formula  space group  functional  formation energy [eV/atom]
CoNi2Si6  P-3m1  DFT-PBE  -0.41